According to PET-MAD-S 1.6 (machine-learned potential), Ag1 Mg6 Pt2 (P-3m1) has a formation energy of -0.51 eV/atom.
At the DFT (PBEsol) level, a neutral Al vacancy (site 1 of 2) in Ag2Al (P-62m) (27-atom cell, Al-rich) (remark: doubtful) shows a formation energy of 0.56 eV.
According to r2SCAN meta-GGA, a neutral Si vacancy (next to 3 Si) in Sn3Si4C3 (Cm) (30-atom cell, from the pure elements) has a formation energy of 1.26 eV.
According to HSE06 hybrid DFT, Al1 Fe1 O4 (I41md) (remark: not the ground state) has a calculated widest gap near the Fermi level of 0.663 eV, a calculated gap between filled and empty levels of 0.663 eV and a largest spin moment on one atom of 2.527 μB.
At the rMS-RPBEl level, a neutral Au-on-Ca antisite in CaMg2Au2 (P4/mmm) (30-atom cell, from the pure elements) (remark: doubtful: it includes the strain energy of another functional's geometry) shows a formation energy of 2.58 eV.
At the r2SCAN+D4 level, P(Se) in S1 Se1 Te1 Zn3 (Imm2) (1 in 5) shows a substitution energy of 1.87 eV.
At the DFT (PBEsol) level, Y substituting for Ca in Ca2Pt3InAl4 (P-4m2) (25% Y) shows a density of states within about 0.4 eV of the Fermi level of 0.498 states/eV per atom.
At the r2SCAN meta-GGA level, a (10-10) slab of Au1 Cu2 In1 Sn4 (P-3m1) (11.3 Å film) shows a surface energy of 0.58 J/m2.
According to MEAM (force field), the (001) surface of NiCu (C2/m) (11.5 Å film) has a surface energy of 1.74 J/m2.
According to r2SCAN+SOC, a (110) slab of Au1 Sb1 (Fm-3m) (10.0 Å film) has a density of states within about 0.2 eV of the Fermi level of 0.607 states/eV per atom.
At the OFR2 level, Sc2C3N6 (C2/m) shows a formation energy of -0.79 eV/atom.
According to rMS-RPBEl, Vac(V)^{0} in C1 S1 V2 (R-3m) (28-atom cell, from the pure elements) (remark: doubtful: it includes the strain energy of another functional's geometry) has a formation energy of 2.08 eV.